r²SCAN run on germanium finished: average electron effective mass = 0.09 m_e [measured: electron mass 0.082 m_e (light electrons (smaller of two masses))]
r²SCAN run on Na2MnUN4 (P2/m, monoclinic) finished: average electron effective mass = 1.90 m_e
r²SCAN+U run on BaInMoF6 (P-3, trigonal) finished: average electron effective mass = 0.79 m_e
r²SCAN+rVV10 run on Fr4H3F (Pm-3m) finished: average electron effective mass = 0.38 m_e
r²SCAN+rVV10 run on Cs2PaI5Cl (I4mm, tetragonal) finished: average electron effective mass = 30.00 m_e
r²SCAN+rVV10 run on Ba3NdInS6 (R-3c, rhombohedral) finished: average electron effective mass = 0.60 m_e
r²SCAN run on LiIrTl2H6 (P-3m1) finished: average electron effective mass = 0.66 m_e
r²SCAN+rVV10 run on Tl2MgGeCl6 (R-3, rhombohedral) finished: average electron effective mass = 0.59 m_e
r²SCAN run on moganite-type aluminum phosphate finished: average electron effective mass = 0.52 m_e
r²SCAN run on Li4GdTcO6 (C2, monoclinic) finished: average electron effective mass = 40.00 m_e
r²SCAN+rVV10 run on C2H5LiO2 (Pbca, orthorhombic) finished: average electron effective mass = 2.80 m_e
r²SCAN+rVV10 run on C36H44 (P-1, triclinic) finished: average electron effective mass = 3.60 m_e
r²SCAN+U run on Ca2NiTa2O8 (C2/c, monoclinic) finished: average electron effective mass = 3.70 m_e
r²SCAN+rVV10 run on C2H2Cl2N2PbS2 (P212121, orthorhombic) finished: average electron effective mass = 5.80 m_e
r²SCAN+U+rVV10 run on MoSe6ICl6 (P-1, triclinic) finished: average electron effective mass = 4.60 m_e
r²SCAN+U+rVV10 run on Cs2MnI2Cl2 (C2/m) finished: average electron effective mass = 1.80 m_e